First-principles data

We ran hybrid DFT (HSE06) on ReRh3As4 (space group Pm) (biaxially strained by -2% in the (001) plane) and found that its volume is 15.0 Å³/atom.
When Ni2PdPt2Fe5 (space group P4/mmm) (biaxially strained by +1.2% in the (100) plane) is calculated with DFT (PBEsol) (remark: doubtful), the energy relative to the unstrained cell is 4.577 meV/atom.
When MnPd8 (space group I4/mmm) (nonmagnetic calculation) is calculated with DFT (PBEsol), the density of states within about 0.4 eV of the Fermi level is 1.770 states/eV per atom and the energy relative to the ferromagnetic start is 1427 meV per Mn atom.
We ran DFT (r2SCAN) on BiAm (space group R-3m) and found that its bulk modulus is 42 GPa.
We ran MACE-MPA-0+D3(BJ) (machine-learned potential) on C3H5AuClN (space group P21/m) (remark: doubtful: it relaxed to a cell whose proportions differ from the given one's by over 8%) and found that its shear modulus (Hill average) is 5.29 GPa, its Young's modulus (Hill average) is 14.20 GPa and its Poisson's ratio (Hill average) is 0.342.
When USnO4 (space group I41/amd) is calculated with hybrid DFT (HSE06) (remark: doubtful), the mean electron effective mass is 6.73 m_e.
When Nb5MoPt4 (space group P4/mmm) is calculated with SevenNet-l3i5 (machine-learned potential), the formation energy is -0.46 eV/atom.
We ran DFT-LDA on SrGeF6 (space group R-3) (remark: doubtful: it relaxed to a cell whose proportions differ from the given one's by over 8%) and found that its formation energy is -3.43 eV/atom.
We ran hybrid DFT (HSE06) on RhMgCa2O6 (space group R-3) (biaxially strained by -3.6% in the (0001) plane) (remark: not the ground state) and found that its largest spin moment on one atom is 1.579 μB.
We ran BEEF-vdW on Al3CuPtRh (space group Pmm2) and found that its volume is 17.0 Å³/atom.
We ran hybrid DFT (HSE06) on ZrSrSbPO8 (space group Cm) and found that its calculated smallest direct gap is 4.888 eV.
When YLuTi2O7 (space group C2) is calculated with LMBJ (remark: doubtful), the hole mass (harmonic mean over directions) is 2.916 m_e.
We ran MS-B86bl on Cr8TiTaHf2 (space group P-4m2) and found that its density of states within about 0.4 eV of the Fermi level is 0.625 states/eV per atom.
When MnFe5GeGa (space group Amm2) is calculated with hybrid DFT (HSE06), the calculated band gap is 0.00 eV.
We ran hybrid DFT (HSE06) on ZnBeSe2 (space group Cm) and found that its calculated smallest direct gap is 3.465 eV.
We ran DFT (r2SCAN) on Hf2TaW6 (space group C2/m) and found that its mean distance from the Hf site to its 14 nearest neighbours is 2.998 Å.